Simulation summary

indium phosphide (110)/magnesium phosphide (110) interface; r²SCAN+rVV10; work of separation (WoS) 1.61 J/m2; shortest interatomic distance across the interface 2.49 Å; dipole potential step across the interface 0.667 eV
Ni2Si on ZnTe(110); r2SCAN meta-GGA; interfacial energy γ 1.52 J/m2